According to DFT-PBEsol, FeRu3 in C2/m (remark: not the ground state) has a magnetic moment of 0.32 μ_B/atom.
At the HSE12s level, TiCoSi in P4/nmm shows a density of electronic states g(E) within roughly 0.4 eV on either side of the Fermi level of 0.466 states/eV per atom and a frequency of the highest optical mode at Γ in the computed cell of 445.0 cm⁻¹.
At the PBEsol+U level, CuNO3 in R-3c shows an ε(0) of 11.7.
At the vdW-DF level, defect zinc blende Si3P4 (under biaxial strain of -0.75% in the (110) plane) shows a ΔE vs. the undeformed cell of 1.236 meV per atom and an average in-plane stress (σxx + σyy)/2 (tensile > 0) of -1.270 GPa.
At the DFT (r2SCAN) level, RbTaSI2Cl2 in C2 shows a theoretical band gap Eg of 2.02 eV.
At the PET-MAD-S 1.6+D3(BJ) (machine-learned potential) level, Au3NbTe4 in P-43m shows an incompressibility of 38 GPa.
According to DFT (r2SCAN), MgCr2SnO6 in R3 has a maximum atom-resolved spin moment of 2.602 Bohr magnetons.
According to PET-OMat-S (machine-learned potential), GaPTe2 in R-3m has a volume per atom of 24.7 Å^3/atom.
At the r2SCAN+SOC level, Ti4ZrRh in P4/mmm shows a volume per atom of 17.3 Å^3/atom.
According to PET-MAD-S 1.6 (machine-learned potential), In4Ga2P3Bi3 in Pmm2 has a Hill shear modulus of 23.59 GPa, a Hill Young's modulus EH of 61.22 GPa, a Poisson's ratio (Hill) of 0.297, a polycrystalline P-wave velocity of 3.635 km s⁻¹, a speed of sound (shear waves, polycrystal) of 1.952 km s⁻¹ and a θD from elastic constants of 210.1 K.
At the DFT (LDA) level, FeCd2 in Cmcm (cell parameters taken from FeZn2) shows a theoretical band gap Eg of 0.00 eV.
According to DFT-PBEsol, MgAgSn in F-43m has a formation enthalpy of -0.20 eV/atom.
At the WC level, SnBiF5 in C2/c shows a theoretical direct band gap of 2.753 eV.
According to DFT (r2SCAN), MgCuAl in Imma (20 GPa) has a volume per atom of 13.3 Å^3/atom.
At the PBEsol+D3(BJ) level, Sr3CuAg2As3 in R32 (under biaxial strain of -2% in the (10-10) plane) shows a density of electronic states g(E) within roughly 0.2 eV on either side of the Fermi level of 0.180 states/eV per atom.
At the DFT-PBEsol level, CrCo5 in P-62m (cell parameters taken from CrIr5) (remark: doubtful; without LO-TO splitting) shows a highest-frequency Γ mode without LO–TO splitting of 169 cm⁻¹.
At the DFT (r2SCAN) level, Na2MoF5 in P4/mmm (remark: not the ground state) shows a maximum atom-resolved spin moment of 1.895 Bohr magnetons.
At the DFT (r2SCAN) level, GaVO4 in I-4 (remark: doubtful: two programs disagree under PBEsol) shows an electron effective mass m* of 1.90 m_e.
According to PET-MAD-S 1.6 (machine-learned potential), ordered Ga0.75Al0.25P in R3m (uniaxial strain ∥ [0001]: -2.4%) has a volume per atom of 20.0 Å^3/atom.
According to hybrid DFT (HSE06), CuHg2GaTe3S in Cm (under biaxial strain of +1.2% in the (001) plane) has a theoretical band gap Eg of 0.68 eV.
At the MACE-MPA-0 (machine-learned potential) level, NaGeSb in P3m1 shows a volume per atom of 27.4 Å^3/atom.
According to DFT-PBEsol, TiSiC2 in R3m (remark: doubtful) has an electron effective mass m* of 0.77 m_e.
According to DFT-PBEsol, SrZn2O3 in Immm has an incompressibility of 131 GPa.
According to ωB97X, GaAl2P2As in P3m1 has a theoretical direct band gap of 7.097 eV.